Computed values

According to r²SCAN+rVV10, C20H19NO4S [P1] has an electron density of states mass of 7.6 m_e, an effective density of conduction states at 300 K of 5.3e+20 per cm³, a distance to the next conduction band of 0.93 eV, a hole mass of 6.3 m_e, a hole density of states mass of 5.9 m_e and an effective density of valence states at 300 K of 3.6e+20 per cm³.